First-principles data

formula, method, C-H bond length in the transition state (breaking bond) [Å], H-O bond length in the transition state (forming bond) [Å], magnitude of the TS imaginary frequency with the slab atoms held fixed [1/cm], "q_ads(TS), net Bader charge [e]", ZPE correction to the forward barrier [eV]
CHCCHCHCCH2C* + O* -> CCH2CCHCHCC* + OH* on Ir (100), rev-vdW-DF2, 1.39, 1.26, 1501, -1.35, -0.14